Calculated properties

Crystal  Space group  Case  Method  Remark  Surface energy γ [J/m2]
DyCo2Si2  I4/mmm  (100) surface, 7.7 Å film  SevenNet-l3i5 (machine-learned potential)  -  1.8
Ag3Te  #194  (11-20) surface plane, 9.2 Å thick film  DFT-PBEsol  -  0.5
ZnSi2O5  #63  (001) surface plane, 4.9 Å thick film  DFT-PBEsol  -  1.0
CuNi2Co  #123  (110) surface plane, 7.0 Å thick film  EAM (force field)  -  1.8
La4SrTe5  #139  (100) surface plane, 6.8 Å thick film  MACE-MPA-0 (machine-learned potential)  -  0.6
Bi2La3Te  #164  (11-20) surface plane, 9.2 Å thick film  DFT-HSE06  doubtful: it includes the strain energy of another functional's geometry  0.9
RhMg2Ca  #62  (010) surface plane, 11.7 Å thick film  HISS  doubtful: it includes the strain energy of another functional's geometry  0.8
BaYNO  Pca21  (100) surface, 10.7 Å film  DFT-PBEsol  -  0.8
Zr3Hf2N4  #164  (10-10) surface plane, 11.1 Å thick film  HISS  doubtful: it includes the strain energy of another functional's geometry  2.6
Al4CuCo3  #123  (110) surface plane, 8.0 Å thick film  r²SCAN+rVV10  -  2.4
AgAuTa  #129  (110) surface plane, 4.0 Å thick film  EAM (force field)  -  1.3
Ni3PtCo4  #160  (11-20) surface plane, 3.8 Å thick film  EAM (force field)  -  2.3
SnCdRb2Te4  #121  (100) surface plane, 8.8 Å thick film  DFT-HSE06  -  0.1
Ir2TaZr  #123  (110) surface plane, 4.2 Å thick film  DFT-PBEsol  -  2.4
MgNaCsO2  #15  (110) surface plane, 10.0 Å thick film  DFT-HSE06  -  0.4
ZnPdIrCa2  #44  (100) surface plane, 8.3 Å thick film  DFT-r2SCAN  -  1.1